Simulation summary

[r2SCAN+rVV10] amorphous Hf2Si2O5N2, one H2O molecule, at one cell's bottleneck, in a ring of 3 Hf, 2 Si, 1 N and 4 O atoms, centred 1.84 Å from the nearest atom of the undisturbed glass, closest contact H to O 1.45 Å, at the transition state (remark: a learned potential made the glass; for the intact gas, which may also react with the glass): harmonic wavenumber of the guest with the glass held still (highest mode) = 3710 cm-1, harmonic wavenumber of the guest with the glass held still (2nd highest mode) = 3100 cm-1, harmonic wavenumber of the guest with the glass held still (3rd highest mode) = 1620 cm-1, harmonic wavenumber of the guest with the glass held still (4th highest mode) = 1110 cm-1, harmonic wavenumber of the guest with the glass held still (5th highest mode) = 810 cm-1, harmonic wavenumber of the guest with the glass held still (6th highest mode) = 540 cm-1
[r2SCAN+rVV10] amorphous GeS2, one Cl2 molecule, at one cell's lowest site, centred 2.84 Å from the nearest atom of the undisturbed glass, closest contact Cl to S 2.61 Å, at rest (remark: a learned potential made the glass; for the intact gas, which may also react with the glass): harmonic wavenumber of the guest with the glass held still (highest mode) = 350 cm-1, harmonic wavenumber of the guest with the glass held still (2nd highest mode) = 160 cm-1, harmonic wavenumber of the guest with the glass held still (3rd highest mode) = 150 cm-1, harmonic wavenumber of the guest with the glass held still (4th highest mode) = 110 cm-1, harmonic wavenumber of the guest with the glass held still (5th highest mode) = 90 cm-1, harmonic wavenumber of the guest with the glass held still (6th highest mode) = 70 cm-1
[r2SCAN+rVV10] amorphous phase of Al3O3N, one N2 molecule, at one cell's bottleneck, in a ring of 5 Al, 1 N and 4 O atoms, centred 0.92 Å from the nearest atom of the undisturbed glass, closest contact N to O 2.19 Å, at the transition state (remark: a learned potential made the glass; bonds of the glass change; for the intact gas, which may also react with the glass; the gas is partly an ion, which semilocal DFT favours; one of the path's saddles is unconfirmed, so the barrier may be too low): harmonic wavenumber of the guest with the glass held still (highest mode) = 2260 cm-1, harmonic wavenumber of the guest with the glass held still (2nd highest mode) = 460 cm-1, harmonic wavenumber of the guest with the glass held still (3rd highest mode) = 390 cm-1, harmonic wavenumber of the guest with the glass held still (4th highest mode) = 280 cm-1, harmonic wavenumber of the guest with the glass held still (5th highest mode) = 240 cm-1
[r2SCAN+rVV10] amorphous phase of Nb2O5, one Kr atom, at one cell's bottleneck, in a ring of 7 Nb and 7 O atoms, centred 1.97 Å from the nearest atom of the undisturbed glass, closest contact Kr to O 2.72 Å, at the transition state (remark: a learned potential made the glass; bonds of the glass change): harmonic wavenumber of the guest with the glass held still (highest mode) = 170 cm-1, harmonic wavenumber of the guest with the glass held still (2nd highest mode) = 120 cm-1
[r2SCAN+rVV10] amorphous phase of La2Si2O7, one Ne atom, at one cell's bottleneck, in a ring of 4 La and 4 O atoms, centred 1.61 Å from the nearest atom of the undisturbed glass, closest contact Ne to O 2.23 Å, at the transition state (remark: a learned potential made the glass; bonds of the glass change): harmonic wavenumber of the guest with the glass held still (highest mode) = 370 cm-1, harmonic wavenumber of the guest with the glass held still (2nd highest mode) = 220 cm-1
[r2SCAN+rVV10] amorphous SiOCN with 11 at.% H (Si40O40N18C10H14 model), one NO molecule, at one cell's bottleneck, in a ring of 8 Si, 2 C, 1 N and 5 O atoms, centred 1.96 Å from the nearest atom of the undisturbed glass, closest contact N to H 2.33 Å, at the transition state (remark: the glass is a bond-switching model; the search can miss sites where the gas takes an electron or reacts): harmonic wavenumber of the guest with the glass held still (highest mode) = 1920 cm-1, harmonic wavenumber of the guest with the glass held still (2nd highest mode) = 280 cm-1, harmonic wavenumber of the guest with the glass held still (3rd highest mode) = 240 cm-1, harmonic wavenumber of the guest with the glass held still (4th highest mode) = 220 cm-1, harmonic wavenumber of the guest with the glass held still (5th highest mode) = 130 cm-1
[r2SCAN+rVV10] amorphous phase of GeSe, one He atom, static geometry at the minimum-energy site of one simulation cell, centre 3.56 Å from the closest atom of the guest-free glass, closest contact He···Se = 3.56 Å (remark: a learned potential made the glass): harmonic wavenumber of the guest with the glass held still (highest mode) = 110 cm-1, harmonic wavenumber of the guest with the glass held still (2nd highest mode) = 80 cm-1, harmonic wavenumber of the guest with the glass held still (3rd highest mode) = 70 cm-1
[r2SCAN+rVV10] amorphous phase of As2Se3, one CH4 molecule, static geometry at the minimum-energy site of one simulation cell, centre 2.57 Å from the closest atom of the guest-free glass, closest contact H···Se = 2.80 Å (remark: a learned potential made the glass): harmonic wavenumber of the guest with the glass held still (13th highest mode) = 150 cm-1, harmonic wavenumber of the guest with the glass held still (14th highest mode) = 130 cm-1, harmonic wavenumber of the guest with the glass held still (15th highest mode) = 110 cm-1
[r2SCAN+rVV10] amorphous phase of Ga2O3, one Kr atom, static geometry at the minimum-energy site of one simulation cell, centre 2.38 Å from the closest atom of the guest-free glass, closest contact Kr···O = 2.68 Å (remark: a learned potential made the glass): harmonic wavenumber of the guest with the glass held still (highest mode) = 150 cm-1, harmonic wavenumber of the guest with the glass held still (2nd highest mode) = 130 cm-1, harmonic wavenumber of the guest with the glass held still (3rd highest mode) = 130 cm-1
[r2SCAN+rVV10] amorphous SiO2 with one OH group to six Si (modelled as Si36O75H6), one NH3 molecule, at one cell's bottleneck, centred 2.04 Å from the nearest atom of the undisturbed glass, closest contact H to O 2.18 Å, at the transition state (remark: the glass is a bond-switching model; one of the path's saddles is unconfirmed, so the barrier may be too low; a lower path may be missing): harmonic wavenumber of the guest with the glass held still (highest mode) = 3550 cm-1, harmonic wavenumber of the guest with the glass held still (2nd highest mode) = 3530 cm-1, harmonic wavenumber of the guest with the glass held still (3rd highest mode) = 3430 cm-1, harmonic wavenumber of the guest with the glass held still (4th highest mode) = 1660 cm-1, harmonic wavenumber of the guest with the glass held still (5th highest mode) = 1630 cm-1, harmonic wavenumber of the guest with the glass held still (6th highest mode) = 1120 cm-1
[r2SCAN+rVV10] amorphous phase of Y2Si2O7, one Ne atom, at one cell's bottleneck, in a ring of 2 Y, 2 Si and 4 O atoms, centred 1.51 Å from the nearest atom of the undisturbed glass, closest contact Ne to O 2.22 Å, at the transition state (remark: a learned potential made the glass; bonds of the glass change): harmonic wavenumber of the guest with the glass held still (highest mode) = 430 cm-1, harmonic wavenumber of the guest with the glass held still (2nd highest mode) = 260 cm-1
[r2SCAN+rVV10] amorphous GeSe2, one CH4 molecule, at one cell's bottleneck, centred 1.84 Å from the nearest atom of the undisturbed glass, closest contact H to Se 2.52 Å, at the transition state (remark: a learned potential made the glass; the gas only turns or shifts at the saddle; the barrier is only a lower bound for its path; a lower path may be missing): harmonic wavenumber of the guest with the glass held still (13th highest mode) = 200 cm-1, harmonic wavenumber of the guest with the glass held still (14th highest mode) = 110 cm-1
[r2SCAN+rVV10] amorphous phase of LaAlO3, one He atom, at one cell's bottleneck, in a ring of 2 Al, 2 La and 4 O atoms, centred 1.2 Å from the nearest atom of the undisturbed glass, closest contact He to O 2.18 Å, at the transition state (remark: a learned potential made the glass; bonds of the glass change): harmonic wavenumber of the guest with the glass held still (highest mode) = 680 cm-1, harmonic wavenumber of the guest with the glass held still (2nd highest mode) = 350 cm-1
[r2SCAN+rVV10] Si30B8O72 glass (a borosilicate with cation ratio B:Si = 4:15), one N2 molecule, static geometry at the minimum-energy site of one simulation cell, centre 3.22 Å from the closest atom of the guest-free glass, closest contact N···O = 3.06 Å (remark: the glass is a bond-switching model): harmonic wavenumber of the guest with the glass held still (highest mode) = 2500 cm-1, harmonic wavenumber of the guest with the glass held still (2nd highest mode) = 110 cm-1, harmonic wavenumber of the guest with the glass held still (3rd highest mode) = 80 cm-1, harmonic wavenumber of the guest with the glass held still (4th highest mode) = 70 cm-1, harmonic wavenumber of the guest with the glass held still (5th highest mode) = 40 cm-1, harmonic wavenumber of the guest with the glass held still (6th highest mode) = 40 cm-1
[r2SCAN+rVV10] amorphous phase of Zr2Al2O7, one Ar atom, at one cell's bottleneck, in a ring of 2 Al, 3 Zr and 5 O atoms, centred 1.29 Å from the nearest atom of the undisturbed glass, closest contact Ar to O 2.43 Å, at the transition state (remark: a learned potential made the glass; bonds of the glass change; a lower path may be missing): harmonic wavenumber of the guest with the glass held still (highest mode) = 340 cm-1, harmonic wavenumber of the guest with the glass held still (2nd highest mode) = 260 cm-1
[r2SCAN+rVV10] amorphous TiSi2O6, one Ne atom, at one cell's bottleneck, in a ring of 3 Ti, 4 Si and 7 O atoms, centred 2.04 Å from the nearest atom of the undisturbed glass, closest contact Ne to O 2.32 Å, at the transition state (remark: a learned potential made the glass): harmonic wavenumber of the guest with the glass held still (highest mode) = 280 cm-1, harmonic wavenumber of the guest with the glass held still (2nd highest mode) = 130 cm-1
[r2SCAN+rVV10] amorphous phase of Al2SiO5, one Kr atom, static geometry at the minimum-energy site of one simulation cell, centre 2.42 Å from the closest atom of the guest-free glass, closest contact Kr···O = 2.79 Å (remark: a learned potential made the glass; bonds of the glass change): harmonic wavenumber of the guest with the glass held still (highest mode) = 120 cm-1, harmonic wavenumber of the guest with the glass held still (2nd highest mode) = 120 cm-1, harmonic wavenumber of the guest with the glass held still (3rd highest mode) = 90 cm-1
[r2SCAN+rVV10] amorphous phase of TiO2, one triplet O2 molecule, at one cell's bottleneck, in a ring of 4 Ti and 4 O atoms, centred 1.95 Å from the nearest atom of the undisturbed glass, closest contact O to Ti 2.26 Å, at the transition state (remark: a learned potential made the glass; bonds of the glass change; the search can miss sites where the gas takes an electron or reacts; the gas is partly an ion, which semilocal DFT favours; a lower path may be missing): harmonic wavenumber of the guest with the glass held still (highest mode) = 1290 cm-1, harmonic wavenumber of the guest with the glass held still (2nd highest mode) = 350 cm-1, harmonic wavenumber of the guest with the glass held still (3rd highest mode) = 320 cm-1, harmonic wavenumber of the guest with the glass held still (4th highest mode) = 280 cm-1, harmonic wavenumber of the guest with the glass held still (5th highest mode) = 280 cm-1
[r2SCAN+rVV10] amorphous SnO2, one Ar atom, at one cell's lowest site, centred 1.93 Å from the nearest atom of the undisturbed glass, closest contact Ar to O 2.56 Å, at rest (remark: a learned potential made the glass): harmonic wavenumber of the guest with the glass held still (highest mode) = 260 cm-1, harmonic wavenumber of the guest with the glass held still (2nd highest mode) = 220 cm-1, harmonic wavenumber of the guest with the glass held still (3rd highest mode) = 160 cm-1
[r2SCAN+rVV10] amorphous phase of Sc2O3, one Ne atom, at one cell's bottleneck, in a ring of 4 Sc and 4 O atoms, centred 1.92 Å from the nearest atom of the undisturbed glass, closest contact Ne to O 2.16 Å, at the transition state (remark: a learned potential made the glass): harmonic wavenumber of the guest with the glass held still (highest mode) = 440 cm-1, harmonic wavenumber of the guest with the glass held still (2nd highest mode) = 340 cm-1